DFT results

SrRh5P2 in Immm / r²SCAN / heat of formation -0.77 eV/atom
NaTl4Cl5 in C2/m, #12 / r2SCAN+rVV10 / heat of formation -1.36 eV/atom